Computed values

Formula  Method  Remark  Result
rhombohedral CaCN₂(112̄0)/cubic Ge(110) interface  r2SCAN+rVV10  -  work of separation 0.897 J/m²; shortest distance across 2.03 Å; interface dipole -1.89 eV
cubic BaSe(100)/hexagonal BaAgSb(101̄0) interface  r2SCAN+rVV10  -  work of separation 0.632 J/m²; shortest distance across 2.55 Å; interface dipole -0.672 eV
Cu(001)–V-terminated V₂AlC(0001) interface  r2SCAN+rVV10  -  work of separation 4.46 J/m²; work of adhesion (at most twice the metal's surface energy) 4.04 J/m²; contact angle 0 degrees; spacing 2.08 Å
R-3m MgB9N(0001) on R-3c IrF3(01-12)  r2SCAN+rVV10  -  work of separation 2.29 J/m²; shortest distance across 1.64 Å; interface dipole -3.00 eV
tetragonal SnO₂(101)/monoclinic Nb₂O₅(100) interface  r2SCAN+rVV10  -  work of separation 3.12 J/m²; shortest distance across 2.07 Å; interface dipole -0.133 eV
TiO₂(110) (P4₂/mnm)/orthorhombic Ba₂ZnBi₂(110) interface  r2SCAN+rVV10  -  work of separation 0.865 J/m²; shortest distance across 2.56 Å; interface dipole 2.39 eV
hexagonal BeO(101̄0)/tetragonal MgSiAs₂(110) interface  r2SCAN+rVV10  -  work of separation 0.971 J/m²; shortest distance across 1.82 Å; interface dipole -0.870 eV
monoclinic MoTe₂(001)/cubic TiW(110) [bcc (110)] interface  r2SCAN+rVV10  -  work of separation 1.72 J/m²; shortest distance across 2.70 Å; contact potential -0.0495 eV
monoclinic MoTe₂(001)/cubic Mo(110) interface  r2SCAN+rVV10  -  work of separation 1.66 J/m²; shortest distance across 2.64 Å; contact potential -0.0653 eV
tetragonal ZrO₂(100)/orthorhombic InPO₄(011) interface  r2SCAN+rVV10  -  work of separation 1.15 J/m²; shortest distance across 2.03 Å; interface dipole -1.26 eV
orthorhombic GeS(100)/monoclinic Bi₂O₃(010) interface, fit 2  r2SCAN+rVV10  -  work of separation 0.381 J/m²; shortest distance across 1.88 Å; interface dipole 1.23 eV
cubic Si(110)/orthorhombic Ca₂GeO₄(010) interface  r2SCAN+rVV10  -  work of separation 1.49 J/m²; shortest distance across 1.69 Å; interface dipole 2.15 eV
SnSe(010) (Cmcm)/orthorhombic SiB₃(010) interface, fit 2  r2SCAN+rVV10  -  work of separation 0.911 J/m²; shortest distance across 2.22 Å; interface dipole -0.674 eV
orthorhombic CaNb₂O₆(100)/orthorhombic Ge₂ON₂(110) interface, fit 2  r2SCAN+rVV10  -  work of separation 2.18 J/m²; shortest distance across 1.82 Å; interface dipole -4.26 eV
F-43m BN(110) on Pnnm PtO2(100), fit 2  r2SCAN+rVV10  -  work of separation 1.68 J/m²; shortest distance across 1.44 Å; interface dipole -0.388 eV
TiAl(101)–Ti-terminated Ti₂AlN(0001) interface  r2SCAN+rVV10  -  work of separation 4.16 J/m²; work of adhesion (at most twice the metal's surface energy) 4.09 J/m²; contact angle 0 degrees; spacing 2.34 Å
tetragonal CaHCl(001)/rhombohedral Bi₂Te₂Se(0001) interface  r2SCAN+rVV10  -  work of separation 0.219 J/m²; shortest distance across 3.68 Å; interface dipole 0.135 eV
orthorhombic Cu₃Sn(001)/orthorhombic YGe(001) interface  r2SCAN+rVV10  -  work of separation 1.62 J/m²; shortest distance across 2.58 Å; contact potential 1.42 eV
hexagonal CdSe(101̄0)/hexagonal CaAgP(101̄0) interface  r2SCAN+rVV10  -  work of separation 1.51 J/m²; shortest distance across 2.50 Å; interface dipole 1.44 eV
orthorhombic Ag₃Sn(100)/hexagonal YGa₂(101̄1) interface  r2SCAN+rVV10  -  work of separation 1.72 J/m²; shortest distance across 2.62 Å; contact potential 0.451 eV
cubic NdCd(110)/trigonal CaCd₂As₂(0001) interface  r2SCAN+rVV10  this method failed a lab check: work of separation  work of separation 1.57 J/m²
R-3m Bi2Te3(0001) on Pnma MgB4(100)  r2SCAN+rVV10  -  work of separation 0.405 J/m²; shortest distance across 2.90 Å
Pm-3m SrTiO3(110) on Pmc21 ScAlN2(110) [wurtzite (10-10)]  r2SCAN+rVV10  -  work of separation 1.64 J/m²; shortest distance across 1.85 Å; interface dipole 0.115 eV
cubic BeTe(100)/cubic PrN(100) interface  r2SCAN+rVV10  -  work of separation 1.46 J/m²; shortest distance across 1.58 Å; interface dipole 2.33 eV